DFT results

HSE06 predicts that tetragonal ordered Cd₀.₅Zn₀.₅Te (I4̄2d) has a calculated min. direct gap of 1.81 eV and a calculated band gap with SOC of 1.51 eV.

r²SCAN+rVV10, against HSE06's band edges predicts that interstitial Ni in orthorhombic Sc₂TeS₂ (Immm) has a depth of the donor charge transition level from the CBM of 0.93 eV and an ionisation energy of the defect's deepest level with respect to the closer band edge of 0.60 eV.